L10-ordered MnGa; r²SCAN; mean atomic volume 14.2 Å³/atom
KCaAs (P4/nmm); r2SCAN+rVV10; mean atomic volume 32.8 Å³/atom
FeIn₈Ga₇Sb₁₆ (I-42m); r2SCAN+rVV10; mean atomic volume 31.4 Å³/atom
PmMg₂Ir (Cmcm); r²SCAN; mean atomic volume 22.2 Å³/atom